BaCa₂Zn₂ (Cmmm, orthorhombic); PET-OMat-S (machine-learned potential); lowest optical phonon at the zone centre (negative if imaginary): 49.23 cm⁻¹
SrRhGe₃ (I4mm, tetragonal), under an applied pressure of 10 GPa; SevenNet-0 (machine-learned potential); lowest optical phonon at the zone centre (negative if imaginary): 29.58 cm⁻¹